First-principles data

With HSE06, we obtain for Cd3Be2STe4 [Cm, monoclinic] (remark: doubtful: the result may have an error that comes from the set-up or the analysis) a mean distance between the Be site and its first-shell neighbors of 2.402 Å.
Calculations on Cd5Be2STe6 [Cm] with r²SCAN yield a mean distance between the Be site and its first-shell neighbors of 2.411 Å.